## wet chemical oxidation of the Si-Si bond in silicon (cluster model SiH2F-SiH3) by aqueous ClO⁻, 3 further explicit waters, etchant at 1 mol/L, multistep oxidation
ωB97M-V/SMD//B3LYP-D4 results
remark: this method missed its lab check
electronic energy of the pre-reaction complex with respect to the separated reactants: -28.1 kJ mol⁻¹
electronic energy change on forming the intermediate adduct from the isolated reactants: -76.4 kJ mol⁻¹
electronic energy of the second transition state relative to the separated reactants (Si-O forms, Si-Si breaks and O-Cl breaks): -43.2 kJ/mol
E_elec(PC) rel. to isolated reactants: -571.9 kJ mol⁻¹

## aqueous oxidation of the Si-Si bond of Si(OH)3-SiH2CH3 (a cluster model of carbon-doped silicon) by HO2⁻, 3 further explicit waters, etchant at 1 mol/L, multistep oxidation
ωB97M-V/SMD//B3LYP-D4 results
remark: this method missed its lab check
electronic energy of the pre-reaction complex with respect to the separated reactants: -76.8 kJ mol⁻¹
electronic energy of the first saddle point (Si–O bond formation) measured from the separated reactants: -47.6 kJ mol⁻¹
electronic energy change on forming the intermediate adduct from the isolated reactants: -67.3 kJ mol⁻¹
TS2 electronic energy relative to separated reactants (Si-O forms, Si-Si breaks, O-O breaks, H transfer): -37.2 kJ mol⁻¹
E_elec(PC) rel. to isolated reactants: -640.6 kJ mol⁻¹

## cleavage of the Si–O bond by aqueous OH⁻ in the Si(OSiH3)(OH)2-OSiH3 cluster model of SiO2, 4 further explicit waters, etchant at 1 mol/L, associative path
ωB97M-V/SMD//B3LYP-D4 results
remark: this method missed its lab check
electronic energy of the pre-reaction complex with respect to the separated reactants: -96.1 kJ mol⁻¹
Eel(TS1) − Eel(separated reactants) for Si–O bond formation with H transfer: -40.6 kJ mol⁻¹
electronic energy change on forming the intermediate adduct from the isolated reactants: -87.4 kJ mol⁻¹
electronic energy of TS2 (Si-O bond cleavage) relative to the separated reactants: -60.5 kJ mol⁻¹
E_elec(PC) rel. to isolated reactants: -89.4 kJ mol⁻¹

## HF2⁻-induced Ge-H bond rupture in the Ge(SiH3)3-H cluster of SiGe, with NH4⁺, in water, 3 further explicit waters, etchant at 1 mol/L, its parts already together, direct path with no adduct
ωB97M-V/SMD//B3LYP-D4 results
remark: this method missed its lab check
electronic energy of the pre-reaction complex with respect to the separated reactants: -28.9 kJ mol⁻¹
electronic energy of the transition state relative to the separated reactants (2 Ge-F bonds form, Ge-H breaks and H transfer): 86.6 kJ/mol
E_elec(PC) rel. to isolated reactants: -15.9 kJ mol⁻¹

## aqueous cleavage of the Si-C bond of Si(OH)F2-CH2SiH3 (a cluster model of SiC or SiCO) by water (helped by ethylenediamine), 3 further explicit waters, etchant at 1 mol/L, associative path
ωB97M-V/SMD//B3LYP-D4 results
remark: this method missed its lab check
electronic energy of the pre-reaction complex with respect to the separated reactants: -70.4 kJ mol⁻¹
Eel(TS1) − Eel(separated reactants) for Si–O bond formation with H transfer: -17.8 kJ mol⁻¹
electronic energy change on forming the intermediate adduct from the isolated reactants: -89.1 kJ mol⁻¹
Eel(TS2, Si–C breaking and 2 H transfers) − Eel(separated reactants): 48.0 kJ mol⁻¹
E_elec(PC) rel. to isolated reactants: -153.5 kJ mol⁻¹

## aqueous acid attack by H3O⁺ on cluster-modeled AlN (Al(OH)F(H2O)-NHAl(OH)2(H2O)) with hydrolytic Al-N bond rupture, 3 further explicit waters, etchant at 1 mol/L, hydrolysis
ωB97M-V/SMD//B3LYP-D4 results
remark: this method missed its lab check; includes the metal's uptake of water; the metal may hold too few waters; forms with a further bridge, which can be much lower, were left out
electronic energy of the pre-reaction complex with respect to the separated reactants: -133.5 kJ mol⁻¹
electronic energy of the transition state relative to the separated reactants (Al-N breaks and H transfer): -56.3 kJ/mol
E_elec(PC) rel. to isolated reactants: -179.9 kJ mol⁻¹

## aqueous Si–Si hydrolysis of the silicon model cluster SiH2(SiH3)–SiH3, 4 further explicit waters, in pure water, direct path with no adduct
ωB97M-V/SMD//B3LYP-D4 results
remark: this method missed its lab check
electronic energy of the pre-reaction complex with respect to the separated reactants: -21.5 kJ mol⁻¹
electronic energy of the transition state relative to the separated reactants (Si-O forms, Si-Si breaks and 4 H transfers): 84.7 kJ/mol
E_elec(PC) rel. to isolated reactants: -82.9 kJ mol⁻¹

## H3PO4-aided aqueous reaction of water with the SiO2 model cluster Si(OH)3-OSi(OH)2F that breaks the Si–O bond, 3 further explicit waters, etchant at 1 mol/L, associative path
ωB97M-V/SMD//B3LYP-D4 results
remark: this method missed its lab check
electronic energy of the pre-reaction complex with respect to the separated reactants: -75.2 kJ mol⁻¹
electronic energy of the first saddle point (Si–O bond formation) measured from the separated reactants: -16.1 kJ mol⁻¹
electronic energy change on forming the intermediate adduct from the isolated reactants: -18.8 kJ mol⁻¹
Eel(TS2, Si–O breaking and 2 H transfers) − Eel(separated reactants): 0.7 kJ mol⁻¹
E_elec(PC) rel. to isolated reactants: -58.7 kJ mol⁻¹